Simulation summary

Formula; Space group; Case; Method; Result
ordered ZrSe₁.₆Te₀.₄; #156; -2% biaxial strain parallel to (0001); HSE06; computed energy band gap 0.00 eV
Ba₂GaSnP; #11; -; PBEsol; formation energy per atom -0.79 eV/atom